First-principles data

We ran HSE06+D3(BJ) on a sheet of monoclinic HfTeSe4 (P2/m, no. 10) (3 layers) and found that its electron affinity is 4.5 eV.
When a neutral Sn vacancy in CsKZnSn (P21/m) (32-atom cell) is calculated with DFT (r2SCAN), the average outward relaxation of the first-neighbor shell around the defect is -0.062 angstrom and the largest atomic shift in the host crystal is 0.480 angstrom.
We ran HSE12 on a neutral Al-on-P antisite defect (next to 4 In) in monoclinic In6AlP2As5 (Cm, no. 8) (42-atom cell) (remark: doubtful: the moment doesn't fit the electron count, so bands are partly filled on this k-mesh) and found that its computed widest gap in the density of states around EF is 0.232 eV, its computed electronic gap between occupied and empty levels is 0.000 eV, its net magnetic moment of the simulation cell (spin only) is 1 μB and its maximum local spin moment is 0.132 μB.
When a neutral Ru vacancy (next to 4 Al, 1 Ta and 3 Ti) in TiTa2Ru6Al3 (P-3m1) (36-atom cell, from the pure elements) is calculated with DFT-PBEsol, the defect formation energy is 2.8 eV.
We ran DFT (r2SCAN) on a (10-10) film of Zr2NiZn3 (about 9 Å thick (on the ordered crystal's own axes), with Hg for the outermost Zn) and found that its density of states within about 0.2 eV of the Fermi energy is 0.681 states/eV per atom, its degree of spin polarisation around EF is 5.85 % and its maximum local spin moment is 0.778 μB.
When a neutral H interstitial in tetragonal Sn4S5 (I4/m, no. 87) (36-atom cell) is calculated with HISS, the density of states within about 0.4 eV of the Fermi energy is 0.289 states/eV per atom.
We ran BEEF-vdW on a neutral Pd monovacancy in tetragonal Mg3Pd4Al (I4/mmm, no. 139) (32-atom cell) and found that its density of states within about 0.4 eV of the Fermi energy is 0.383 states/eV per atom.
We ran PBEsol+DMFT on orthorhombic Fe3Ni4Ga (Fmmm, no. 69) and found that its largest paramagnetic-state d-shell local moment at long times is 2.150 μB and its largest instantaneous d-shell moment m_inst is 2.537 μB.